Q: What does r²SCAN give for neutral fluorine in an interstitial position in In2 Mn1 O6 Sn1 (R-3, rhombohedral) (30 atoms per supercell, pure elements as reference) (remark: not the ground state; doubtful: the cells may differ in a second way, such as a distortion that only some of them made, so their differences needn't come from the stated change)?
A: The energy of formation is -3.17 eV.

Q: What does r²SCAN give for a neutral gold-site vacancy in Au2 Cu3 (R-3m, rhombohedral) (35-atom simulation cell, Cu-rich chemical potentials)?
A: The energy of formation is 1.37 eV.

Q: What does HSE06 give for a neutral niobium antisite on the gold site in Au2 Nb2 Rh1 (Immm, orthorhombic) (35 atoms per supercell, pure elements as reference) (remark: doubtful: it includes the strain energy of another functional's geometry)?
A: The energy of formation is 0.45 eV.

Q: What does HSE06 give for neutral hydrogen in an interstitial position in Ba2 O6 Sc1 Ti1 (Fm-3m, cubic) (30 atoms per supercell, pure elements as reference) (remark: doubtful: it includes the strain energy of another functional's geometry)?
A: The energy of formation is -2.45 eV.

Task: estimate the PBEsol result for a neutral iridium-site vacancy in Ir2 Mn1 V1 (P4/mmm, tetragonal) (32 atoms per supercell, pure elements as reference) (remark: doubtful).
Answer: energy of formation 3.36 eV

Q: What does r2SCAN+D4 give for a neutral tellurium antisite on the zinc site (site 2 of 3) in Cd4 S5 Te2 Zn3 (R3m, rhombohedral) (42 atoms per supercell, pure elements as reference)?
A: The energy of formation is 2.85 eV.

Task: estimate the PET-OMat-S (machine-learned potential) result for a neutral palladium-site vacancy (site 2 of 2) in Ca5 Ge1 Pd2 (Fmmm, orthorhombic) (32 atoms per supercell, pure elements as reference) (remark: doubtful: a label or description may not fit the structure that was computed).
Answer: energy of formation 1.78 eV

Q: What does MS-B86bl give for a neutral Rh vacancy in RuRh2 (I4/mmm) (27-atom cell, Ru-rich) (remark: doubtful: it includes the strain energy of another functional's geometry)?
A: The energy of formation is 2.79 eV.